NaLi7O4 (Cm) | DFT-PBEsol | electron effective mass 0.65 m₀
Pb3S2Se (P-3m1, trigonal) | optB88-vdW (remark: without LO-TO splitting) | highest-frequency Γ mode without LO–TO splitting 229 cm-1
scandium indium nitride (Sc3InN4) (I4/mmm, tetragonal) | PET-MAD-S 1.6 (machine-learned potential) | K_0 189 GPa
MgGa2GeN4 (Pmm2, orthorhombic), -2% biaxial strain in the (001) plane | mBJ | calculated VBM–CBM gap 2.23 eV
tantalum tungsten vanadium carbide (Ta3WVC5) (Imm2, orthorhombic) | MACE-MPA-0 (machine-learned potential) | mean atomic volume 10.7 A^3/atom
sodium lithium fluoride (Na3Li2F5) (R-3m, rhombohedral), +4.5% uniaxial strain along [0001] | DFT-PBEsol | electron effective mass 0.67 m₀
strontium hafnium titanium oxide (Sr2HfTiO6) (C2/m, monoclinic) | MS2 | ΔE_f -3.46 eV atom⁻¹
AgAlNCl (R3m, rhombohedral) | PBE+D3(BJ) | ΔE_f 0.18 eV atom⁻¹
WS2, sheet, +2% uniaxial strain in its plane, at right angles to a shortest lattice vector, other dimensions held | GFN1-xTB (tight binding) (remark: without LO-TO splitting) | highest-frequency Γ mode without LO–TO splitting 443 cm-1
scandium bismuth aluminum oxide (ScBiAl2O6) (I-42m, tetragonal) | MACE-MPA-0 (machine-learned potential) | ΔE_f -2.70 eV atom⁻¹
lead mercury zinc selenide (Pb6HgZnSe8) (P2/m, monoclinic) | GFN1-xTB (tight binding) | mean atomic volume 25.1 A^3/atom
PtNi3 (Pm-3m), on the lattice of MnNi3 | DFT-PBE (remark: doubtful) | net magnetization 0.48 Bohr magnetons per atom [expt.: unstrained PtNi3 (Cu3Au type, Pm-3m): saturation moment per atom 0.415 μB (0 K, ordered state)]
TaPt2Te6 (C2/m), at 1.5 GPa | r2SCAN+D3(BJ) | density of states N(E) averaged over approximately E_F ± 0.2 eV 0.444 states/eV per atom
In3Al2N4Sb (Cm, monoclinic) | DFT-r2SCAN | calculated VBM–CBM gap 0.00 eV
WVN2 (P4/mmm) | DFT (LDA) | density of states N(E) averaged over approximately E_F ± 0.2 eV 0.804 states/eV per atom | average v_F 4.218 10⁵ m/s
NiCu2Zn (P4/mmm) | AM05 | density of states N(E) averaged over approximately E_F ± 0.2 eV 0.280 states/eV per atom | average v_F 6.353 10⁵ m/s